Formula & Space group & System & Method & Remark & Result \\
\hline
BaHfN2 & P4/nmm & substitutional vanadium on the Hf site, in the growth that favours it most & r²SCAN with HSE06 band edges & - & defect formation energy of the +1 charge state for E_F at the valence band edge -0.58 eV; defect formation energy of the 0 charge state for E_F at the valence band edge 0.82 eV; defect formation energy of the -1 charge state for E_F at the valence band edge 3.55 eV \\
1T-HfS2 & P-3m1 & substitutional Nb on the Hf site (Nb_Hf), in the growth that favours it most & r²SCAN+rVV10 with HSE06 band edges & - & defect formation energy of the +1 charge state for E_F at the valence band edge -0.43 eV; defect formation energy of the 0 charge state for E_F at the valence band edge 0.65 eV \\
Sr2GaTaO6 & I4/m & Cr on Ta's site, in the growth that favours it most & r²SCAN with HSE06 band edges & - & defect formation energy of the +1 charge state for E_F at the valence band edge -0.30 eV; defect formation energy of the 0 charge state for E_F at the valence band edge 1.19 eV \\
Lu3Ga5O12 garnet & - & substitutional Cl on the O site (Cl_O), in the growth that favours it most & r²SCAN with HSE06 band edges & - & defect formation energy of the +1 charge state for E_F at the valence band edge -1.19 eV \\
NaW2O5(AsO4) & P212121 & substitutional Nb on the W site (Nb_W), site 4a at 0.11 0.11 0.65, in the growth that favours it most & r²SCAN with HSE06 band edges & - & defect formation energy of the +2 charge state for E_F at the valence band edge -0.70 eV; defect formation energy of the -1 charge state for E_F at the valence band edge 2.80 eV \\
A-type Y2O3 & - & substitutional Hf on the Y site (Hf_Y), in the growth that favours it most & r²SCAN with HSE06 band edges & - & defect formation energy of the +1 charge state for E_F at the valence band edge -3.50 eV; defect formation energy of the -1 charge state for E_F at the valence band edge 6.95 eV \\
wurtzite ZnO & P63mc & V on Zn's site, in the growth that favours it most & r²SCAN with HSE06 band edges & further charges may be stable & defect formation energy of the +1 charge state for E_F at the valence band edge -1.82 eV \\
Sc2In4O9 & P-3c1 & substitutional Mg on the In site (Mg_In), site 4d at 1/3 2/3 0.31, in the growth that favours it most & r²SCAN with HSE06 band edges & - & defect formation energy of the 0 charge state for E_F at the valence band edge 1.90 eV \\
Zn3(AsO4)2 & P21/c & substitutional Co on the Zn site (Co_Zn), site 2a at 0 0 0, in the growth that favours it most & r²SCAN with HSE06 band edges & further charges may be stable & defect formation energy of the 0 charge state for E_F at the valence band edge 0.25 eV \\
Ba3SrO4 & Cmmm & V on Sr's site, in the growth that favours it most & r²SCAN with HSE06 band edges & further charges may be stable & defect formation energy of the +3 charge state for E_F at the valence band edge -6.52 eV; defect formation energy of the +2 charge state for E_F at the valence band edge -4.22 eV; defect formation energy of the +1 charge state for E_F at the valence band edge -1.11 eV; defect formation energy of the 0 charge state for E_F at the valence band edge 1.83 eV \\
Ca2HfZrO6 & P21/c & Zr-on-Hf antisite defect (Zr_Hf), in the growth that favours it most & r²SCAN with HSE06 band edges & further charges may be stable & defect formation energy of the 0 charge state for E_F at the valence band edge 0.00 eV; defect formation energy of the -1 charge state for E_F at the valence band edge 6.04 eV \\
Cd2OSe & I-42d & F on O's site, in the growth that favours it most & r²SCAN with HSE06 band edges & Its formation energy is below zero at every Fermi level, so either the crystal takes up this defect in bulk, or a competing phase that would limit it isn't listed & defect formation energy of the 0 charge state for E_F at the valence band edge -0.28 eV \\
Sr3P6O6N8 & P-3 & O on N's site, site 6g at 0.03 0.33 0.39, in equilibrium with the phases into which the crystal would decompose & r²SCAN with HSE06 band edges & - & defect formation energy of the +1 charge state for E_F at the valence band edge -1.42 eV; defect formation energy of the 0 charge state for E_F at the valence band edge 2.62 eV; defect formation energy of the -1 charge state for E_F at the valence band edge 5.55 eV \\
zinc-blende CdS & F-43m & interstitial Ta, in the growth that favours it most & r²SCAN with HSE06 band edges & further charges may be stable & defect formation energy of the +5 charge state for E_F at the valence band edge -1.60 eV; defect formation energy of the +4 charge state for E_F at the valence band edge -1.12 eV; defect formation energy of the +3 charge state for E_F at the valence band edge -0.11 eV \\
Mg2SeS & P3m1 & Mn on Mg's site, site 1b at 1/3 2/3 0.48, in the growth that favours it most & r²SCAN with HSE06 band edges & - & defect formation energy of the +3 charge state for E_F at the valence band edge 0.51 eV; defect formation energy of the +2 charge state for E_F at the valence band edge -0.27 eV; defect formation energy of the +1 charge state for E_F at the valence band edge -0.46 eV; defect formation energy of the 0 charge state for E_F at the valence band edge 0.06 eV \\
Ba2WO3F4 & Cc & F-on-O antisite defect (F_O), site 4a at 0.06 0.41 0.18, in the growth that favours it most & r²SCAN with HSE06 band edges & - & defect formation energy of the 0 charge state for E_F at the valence band edge 0.31 eV \\